Computed values

## β-trisilicon tetranitride, Si_i, -3 charge state, spin 1/2, near-C3h symmetry
PBEsol on HSE06 geometries results
total spin population on the N atoms: 0.32 electrons
total spin population on the Si atoms: 0.69 electrons